r2SCAN+rVV10 predicts that a free-standing HfO2 slab (parent phase: polar orthorhombic Pca21, orientation: (101), cation layers: 8) (polar direction c, strained +1.5% along both in-plane directions, no surface passivation) (remark: not checked against measurements; it may have no barrier to the lower form; only metastable) has an average bond length d_avg in cation layer 1 counted from the face on the positive side of the polarization of 2.059 angstrom, an average bond length d_avg in cation layer 2 counted from the face on the positive side of the polarization of 2.126 angstrom, an average bond length d_avg in cation layer 3 counted from the face on the positive side of the polarization of 2.139 angstrom, an average bond length d_avg in cation layer 4 counted from the face on the positive side of the polarization of 2.125 angstrom, an average bond length d_avg in cation layer 5 counted from the face on the positive side of the polarization of 2.123 angstrom and an average bond length d_avg in cation layer 6 counted from the face on the positive side of the polarization of 2.129 angstrom. r2SCAN+rVV10 predicts that an M-phase (P21/c) ZrO2 (001) film with 4 layers of metal ions and vacuum on both sides (in-plane lattice constants optimized, areas taken before relaxation, unpassivated) (remark: not checked against measurements; the film left that phase as it relaxed, and what it became depends on the search) has a mean metal–ligand bond distance ⟨d⟩ in metal layer 1 numbered from the surface and averaged over the two faces of 2.073 angstrom and a mean metal–ligand bond distance ⟨d⟩ in metal layer 2 numbered from the surface and averaged over the two faces of 2.117 angstrom. r2SCAN+rVV10 predicts that a free-standing Hf0.5Zr0.5O2 slab (parent phase: polar orthorhombic Pca21, orientation: (101), cation layers: 6) (polar axis [001], Hf planes alternating with Zr planes, 1×2 cell, 1 × (O²⁻ adsorbed on the + face, O²⁻ removed from the − face) per 74 Å² cell) (remark: not checked against measurements) has an average bond length d_avg in cation layer 1 counted from the face on the positive side of the polarization of 2.046 angstrom, an average bond length d_avg in cation layer 2 counted from the face on the positive side of the polarization of 2.125 angstrom, an average bond length d_avg in cation layer 3 counted from the face on the positive side of the polarization of 2.141 angstrom, an average bond length d_avg in cation layer 4 counted from the face on the positive side of the polarization of 2.139 angstrom, an average bond length d_avg in cation layer 5 counted from the face on the positive side of the polarization of 2.123 angstrom and an average bond length d_avg in cation layer 6 counted from the face on the positive side of the polarization of 2.066 angstrom.